Calculated properties

## gaseous RhCl⁺, quartet, cation of: rhodium monochloride
B2GP-PLYP-D3(BJ)//ωB97X-D3(BJ) results
remark: the doublet is spin-contaminated, so the true gap may differ much
electronic energy of the doublet relative to the quartet: 0.43 eV

## the reaction SiH2F2* → SiHF2* + H* on Mo(111)
harmonic transition-state theory on rev-vdW-DF2 results
remark: this method missed its lab check on barriers; it probably has a faster way to split
log10 of the forward rate constant in s⁻¹ (200 °C): 12.6
log10 of the forward rate constant in s⁻¹ (300 °C): 12.7
log10 of the forward rate constant in s⁻¹ (400 °C): 12.7
log10 of the backward rate constant in s⁻¹ (300 °C, per site at unit coverages): 2.6
log10 of the reaction probability per collision from the gas (300 °C): 0.0

## a-InGaZnO₄ at a low density of 5.53 g/cm³, Zn atom (bonded to 4 O; 2.78 Å from the defect) at an O vacancy (charge +2; the missing O was bonded to 1 In, 1 Ga and 1 Zn; nearest metals Ga at 1.8 Å, Zn at 1.8 Å, In at 2.2 Å, Zn at 2.8 Å and Zn at 3.3 Å)
r2SCAN results
remark: not checked against measurements; a learned potential made the glass; without the cell's charged background, about 0.2 eV higher per unit of positive charge; with the core hole its sign may differ
initial-state Zn 1s binding-energy shift (relative to its element's mean in the defect-free film): 0.03 eV
initial-state Zn 1s binding-energy shift (relative to the same atom without the defect): 0.02 eV

## Zn and Hf co-doped wurtzite AlN (25% and 25% of cation sites, respectively), stress-free, one quasi-random Al24Zn12Hf12N48 cell
r²SCAN+rVV10 results
mean Bader charge of Al: 2.50 e
mean Bader charge of Zn: 1.09 e
mean Bader charge of Hf: 2.33 e
mean Bader charge of N: -2.10 e

## Al-O bond-breaking step in the wet etch of Al(OH)₂(H₂O)-OSi(OH)₃ (cluster model of Al silicate) by aqueous HF with H₃O⁺, 3 further explicit waters, etchant at 1 mol/L, its parts already together, a path on which the metal first binds the new group
DLPNO-CCSD(T)/CBS//B3LYP-D4 plus ωB97M-V/SMD solvation results
remark: this method missed its lab check; includes the metal's uptake of water; the metal may hold too few waters; forms with a further bridge, which can be much lower, were left out
Gibbs energy of the reactant complex relative to the separated reactants (25 °C): -41.0 kJ/mol
Gibbs energy of the first transition state relative to the separated reactants (Al-F forms and H transfer, 25 °C): -11.5 kJ/mol
Gibbs energy of the first intermediate relative to the separated reactants (with the bond whole and a new group other than water on the metal, 25 °C): -104.0 kJ/mol
Gibbs energy of the second transition state relative to the separated reactants (2 H transfers, 25 °C): -55.4 kJ/mol
Gibbs energy of the second intermediate relative to the separated reactants (with the bond whole and a new group other than water on the metal, 25 °C): -68.6 kJ/mol
Gibbs energy of the third transition state relative to the separated reactants (Al-O breaks, 25 °C): -25.7 kJ/mol

## hydroxylated anatase TiO₂(001) surface (4.7 terminal OH/nm²), C atom (in C6H15O3Ti; bonded to H, O and 2 C; one of 2 alike) of the adsorbed product of the step O-Ti(OiPr)3* + H2O → O-Ti(OH)(OiPr)2* + iPrOH (earlier: Ti(OiPr)4 binds at O-H and loses OiPr as iPrOH), coverage 0.78 per nm²
r²SCAN ΔSCF on r²SCAN+rVV10 geometries results
remark: its lab check passed, but had no case like this; the real surface's full reconstruction is left out; the product may have lower forms
core-level C 1s binding energy (from the vacuum level of the adsorbate-free surface, calibrated to one measured line): 291.55 eV

## the reaction CCHC(CC)CHCHCC* → CCHCCHCHCC* + C2* on Ru(0001)
RPBE//rev-vdW-DF2 results
activation barrier from the adsorbed reactant: 1.04 eV

## amorphous In-Ga-Zn oxide (In:Ga:Zn = 4:2:3), O atom (of a hydroxyl; neighbours Zn at 2.00 Å (which has 4 O), In at 2.13 Å (6 O), In at 2.22 Å (6 O); H at 1.026 Å; 1.03 Å from the defect) at interstitial H (charge +1; as a hydroxyl; nearest metals Zn at 2.2 Å, Zn at 2.6 Å, In at 2.6 Å, In at 2.7 Å and In at 2.8 Å)
LAK on r²SCAN geometries results
remark: such values missed their lab check; a learned potential made the glass
quadrupole coupling C_Q of ¹⁷O: -3.60 MHz
field-gradient asymmetry η: 0.35

## otherwise clean silicon (001)-(2×1) surface, reaction SiH3* → SiH2* + H* (decomposition of an adsorbed fragment; the group's H moves to a surface Si atom that is three or more bonds from its site, and its Si atom bonds to a surface Ge atom that is bonded to its site) at the two atoms of one dimer (Si-SiH3 and Ge-H), 2.36 nm² cell
transition-state theory on r²SCAN+rVV10 results
remark: this method missed its lab check on barriers; a bare dimer is flat rather than buckled in some state; a lower path may exist; a spin crossing wasn't calculated; a structure isn't fully relaxed; its electronic state is in doubt
log10 of the rate constant of crossing the barrier in s⁻¹ (400 °C): 6.1
log10 of the rate constant of crossing the barrier in s⁻¹ (600 °C): 7.6
log10 of the rate constant of crossing the barrier in s⁻¹ (800 °C): 8.5
log10 of the rate constant of crossing the barrier in s⁻¹ (1000 °C): 9.1

## aqueous conversion of [In(C2H3N3)(H2O)5]³⁺ (octahedral, singlet, ligand bound by 1 ring N, protonated at ring N) to [In(C2H3N3)(H2O)6]³⁺ (pentagonal bipyramidal, singlet, ligand bound by 1 ring N, protonated at ring N), balanced by liquid water; ligand, in any protonation state: 1,2,3-triazole
ωB97M-V/SMD//B3LYP-D4 with no outer waters results
remark: not checked against measurements
standard Gibbs energy change at 25 °C: 17.2 kJ/mol

## reaction Ir(acac)(CO)2(g) + 3 NH3(g) → Ir(s) + 3 HCN(g) + 4 CO(g) + 13/2 H2(g), acac: acetylacetonate
CCSD(T) with measured sublimation enthalpies results
reaction enthalpy at 298 K: 7.91 eV

## gaseous HOF, name: hypofluorous acid
ωB97M-V//ωB97X-D3(BJ) results
change in the cation's energy on relaxing from the neutral's geometry: -0.34 eV

## low-cristobalite SiO₂ (101) facet terminated by single silanols at 4.9/nm², Ru atom (in a molecule with no bond to the surface; bonded to 10 C) of intact adsorbed RuCp2, coverage 0.61 per nm²
r²SCAN on r²SCAN+rVV10 geometries results
Bader charge of Ru (ground state): 0.56 e
Bader charge of Ru (with the core hole, counting its charge): 0.35 e
adsorbate's gain of Bader electrons with the core hole (which overstates the charge transfer): 0.06

## Mg and Si co-doped wurtzite GaN (25% and 25% of cation sites, respectively), stress-free, one quasi-random Ga24Mg12Si12N48 cell
PBEsol results
remark: not checked against measurements
static permittivity perpendicular to c (at fixed strain): 9.95
static permittivity along c (at fixed strain): 10.88

## W2C (space group P-31m), Si migration by the vacancy mechanism, on W's site, paired with a vacancy of W
RPBE on r²SCAN geometries results
remark: not checked against measurements; activation energies built on it missed their lab check
migration barrier (along [001]): 2.71 eV
upper bound on the migration barrier (in all three dimensions): 2.87 eV
top of the highest hop in which the guest moves (above the lowest guest-vacancy pair): 2.71 eV

## amorphous HfO2 on amorphous InGa3Zn2O8, model's 15 Zn atoms bonded to four O in the amorphous InGa3Zn2O8 in a stack
PBEsol on HSE06 geometries results
remark: atoms' shifts narrowly missed their lab check; one small model of the interface
mean initial-state Zn 2p binding-energy shift (relative to the mean line inside the amorphous InGa3Zn2O8): -0.05 eV
lowest initial-state Zn 2p binding-energy shift (relative to the mean line inside the amorphous InGa3Zn2O8): -0.61 eV
highest initial-state Zn 2p binding-energy shift (relative to the mean line inside the amorphous InGa3Zn2O8): 0.45 eV

## gaseous ZrCl4(CO), name: carbonyltetrachlorozirconium
ωB97X-D3(BJ) results
largest Cl-Zr-Cl angle: 116 degrees

## gaseous WOF2, name: difluorooxotungsten
ωB97M-V//ωB97X-D3(BJ) results
remark: not checked against measurements
vertical ionization energy: 9.46 eV
adiabatic ionization energy: 9.32 eV
vertical electron affinity: 1.20 eV
adiabatic electron affinity: 1.51 eV
anion vertical detachment energy: 1.94 eV

## reaction Co(CH₂CHCH₂)* + O* → Co* + CH₂CHCH₂O* on Co(0001)
harmonic transition-state theory on optB88-vdW//rev-vdW-DF2 results
remark: the same calculation in rev-vdW-DF2 missed its lab check on barriers; the saddle is only one stage's, and another may be higher; DFT didn't follow the whole path
log10 of the forward rate constant in s⁻¹ (200 °C, per site at unit coverages): -3.8
log10 of the forward rate constant in s⁻¹ (300 °C, per site at unit coverages): -0.9
log10 of the forward rate constant in s⁻¹ (400 °C, per site at unit coverages): 1.2
log10 of the backward rate constant in s⁻¹ (300 °C, per site at unit coverages): 5.6

## an isolated pair of neutral Se and W atoms, lowest electronic state found, positive if the W end is positive
scalar-relativistic r²SCAN results
dipole moment (0.8 Å apart): -2.85 D
dipole moment (0.9 Å apart): -2.38 D
dipole moment (1 Å apart): -1.86 D
dipole moment (1.1 Å apart): -1.41 D
dipole moment (1.2 Å apart): -1.84 D
dipole moment (1.3 Å apart): -0.86 D

## gaseous CuC14H25N2O in the saturated vapor over solid Cu2(C14H25N2O)2 (C14H25N2O has SMILES COC(=NC1CCCCC1)[N-]C1CCCCC1), molecular crystal, space group P21/c, 2 formula units per primitive cell
PBE0-D4//rev-vdW-DF2 results
remark: the same calculation in rev-vdW-DF2 missed its lab check on differences between like compounds; melting and decomposition are ignored; this method overstates metal-organics' vapor pressures, on average over tenfold; a very soft mode may overstate the entropy and pressure
mole fraction (at the temperature where the vapor pressure is 1 Torr): 2.7e-20

## Rh(211) slab with an AlCl adsorbate layer, 1.07 nm² cell
rev-vdW-DF2 results
work function (7.5 per nm²): 5.27 eV
mean Bader charge per adsorbate (7.5 per nm²): 1.13 e
work function (9.4 per nm²): 5.13 eV
mean Bader charge per adsorbate (9.4 per nm²): 1.13 e
work function (11.2 per nm²): 5.81 eV
mean Bader charge per adsorbate (11.2 per nm²): 1.16 e

## cassiterite (SnO₂), hydrogen at an interstitial site, in the lowest form on its migration path
PBEsol results
remark: not checked against measurements
lowest principal value of the elastic dipole (positive if it expands the crystal) (charge +1, Fermi level at the valence band top): -3.1 eV
middle principal value of the elastic dipole (positive if it expands the crystal) (charge +1, Fermi level at the valence band top): 2.6 eV
highest principal value of the elastic dipole (positive if it expands the crystal) (charge +1, Fermi level at the valence band top): 7.1 eV

## sinoite (Si₂N₂O), carbon-on-nitrogen substitution next to a nitrogen vacancy, charge +3, spin 1/2, about C1 symmetry, nucleus: O with 2 Si at 1.62 to 1.63 Å, 2.79 Å from the atom with the most spin
r²SCAN on HSE06 geometries results
quadrupole coupling eQVzz/h of ¹⁷O: -4.92 MHz
net spin on the atom (in its Voronoi cell): 0.028 electrons

## the reaction Co(CH3C(O)CHC(CH2)O)(acac)* → Co(acac)* + CH3C(O)CHC(CH2)O* on Si-terminated CoSi2(111), acac: acetylacetonate
optB88-vdW//rev-vdW-DF2 results
remark: the same calculation in rev-vdW-DF2 missed its lab check; the barrier may be too low, as DFT didn't follow the whole path; the barrier may be far too high, as the path may not begin at the reactant's lowest pose
activation barrier from the adsorbed reactant: 0.29 eV

## Mo₂N (space group I4₁/amd, No. 141), tungsten impurity atoms dissolved, rich limits set by the pure elements or spontaneous vacancies, ignoring other compounds
r2SCAN results
remark: this method missed its lab check; the host's order may not be its lowest; the perfect host can distort, which makes this less sure; may not be converged with the cell's size; this route is in doubt
equilibrium activation energy of diffusion by Mo vacancies, from its most stable site (Mo-rich): 2.95 eV
equilibrium activation energy of diffusion by Mo vacancies, from its most stable site (N-rich): 2.93 eV

## hydrogen-passivated Si(100)-2×1 surface with one hydrogen atom on each dimer atom, etch step (*Si)2(*SiH)Si(OH) + H2O(g) → (*Si)(*SiH)Si(OH)2 + *SiH (H2O breaking the Si-Si back bond), 1.18 nm² cell
RPBE//r²SCAN+rVV10 results
remark: not checked against measurements
adsorption energy before reaction (negative if bound): -0.14 eV
reaction energy (from the separated reactants to the product): 0.20 eV
reaction energy (from the separated reactants to the product, at the best site found): 0.16 eV

## amorphous indium gallium zinc oxide with an atomic ratio of In:Ga:Zn = 1:3:2, Zn atom (bonded to 5 O; 3.94 Å from the defect) at interstitial H (charge +1; as a hydroxyl; nearest metals Ga at 2.5 Å, Ga at 2.6 Å, In at 2.9 Å, In at 3.3 Å and Zn at 3.5 Å)
LAK on r²SCAN geometries results
remark: such values missed their lab check; a learned potential made the glass
quadrupole coupling C_Q of ⁶⁷Zn: 15.5 MHz

## organosilicate glass (SiCOH) with 25% of its bridges as Si-CH₂-Si (Si₃₂C₁₆O₄₈H₃₂ model), one CO molecule, at one cell's bottleneck, in a ring of 12 Si, 3 C and 9 O atoms, centred 1.73 Å from the nearest atom of the undisturbed glass, closest contact C to H 2.29 Å, at the transition state
r²SCAN+rVV10 results
remark: the glass is a bond-switching model
Bader charge of the molecule: -0.01 e
bond length in the molecule: 1.137 Å
largest displacement of an atom of the glass: 0.70 Å
strain energy of the glass: 0.16 eV

## YAl₃N₄ (space group Cm, No. 8), sodium-on-yttrium substitution, an ordered alloy
HSE06 results
remark: this charge state isn't settled
distance from the Na atom to its nearest neighbour, N (charge -1): 2.16 Å
displacement of the Na atom from the lattice site (charge -1): 0.17 Å
distance from the Na atom to its nearest neighbour, N (charge -2): 2.16 Å
displacement of the Na atom from the lattice site (charge -2): 0.05 Å

## GaN, selenium-on-nitrogen substitution, charge +1, no free-carrier scattering, averaged over directions
HSE06 (partly with r²SCAN force constants) + T-matrix and Boltzmann transport results
remark: the same calculation in r2SCAN missed its lab check on dopants that give free carriers; the defect's scattering is probably a little low
lattice thermal conductivity at 300 K (1e17 defects/cm³): 238 W/(m K)
lattice thermal conductivity at 300 K (1e18 defects/cm³): 234 W/(m K)
lattice thermal conductivity at 300 K (1e19 defects/cm³): 206 W/(m K)
lattice thermal conductivity at 300 K (1e20 defects/cm³): 123 W/(m K)
lattice thermal conductivity at 300 K (1e21 defects/cm³): 48.5 W/(m K)

## surface dissociation step SiClI₃* + * → SiI₃* + Cl* on Ni/Si-terminated NiSi(111)
harmonic transition-state theory on RPBE//rev-vdW-DF2 results
remark: the path may rise further; a lower path, on which other bonds change too, may exist; only an estimate, as no saddle converged; the reactant is unbound in this method, so this means little
log10 of the forward rate constant in s⁻¹ (200 °C): 6.0
log10 of the forward rate constant in s⁻¹ (300 °C): 7.2
log10 of the forward rate constant in s⁻¹ (400 °C): 8.0